Calculated properties

formula & symmetry & theory & result \\
\hline
Ba2 Ge2 Pd1 & C2/m & DFT-r2SCAN & ρ × λ (worst axis) 206 ×10⁻¹⁶ Ω m² \\
Rb4TlY3O8 & R-3m & r2SCAN + SOC & valence-band spin splitting 0.00 meV; k-linear spin-splitting coefficient of the valence band 0.00 eV Å; conduction-band spin splitting 0.00 meV; coefficient α of the linear-in-k spin splitting in the conduction band 0.00 eV Å \\
Ga2 Rh1 Y1 & Cmcm & DFT-r2SCAN & color coordinate L* 77; CIELAB red-green coordinate a* 4; b* value 5; chroma in the CIE L*a*b* colour space 6 \\
ordered PdSn$_{0.5}$Ge$_{0.5}$ & P2$_{1}$/m & DFT-r2SCAN & plasma frequency 5.08 eV; rms band velocity at the Fermi level 7.60 ×10⁵ m/s; ρ·λ 15.7 ×10⁻¹⁶ Ω m²; ħω_p,min 4.58 eV; ω$_{p}$,max 5.49 eV; ρλ product along the best axis 13.7 ×10⁻¹⁶ Ω m² \\